When the barium hafnium iron oxide Ba₂HfFeO₆ [Fm3̄m] is calculated with DFT-PBEsol, the elastic stiffness c44 is 107.9 GPa, the maximum spin magnetic moment on a single atom is 1.645 μ_B, the Poisson's ratio (Voigt–Reuss–Hill average) is 0.246, the longitudinal sound velocity vl (polycrystalline) is 6.402 km s⁻¹, the polycrystalline transverse sound velocity is 3.717 km s⁻¹ and the Debye temperature from elastic wave velocities is 527.8 K.
When Hf6Co4Cu5Au [Amm2] is calculated with DFT-r2SCAN, the longest Cu bond length in the first coordination shell is 3.177 Å.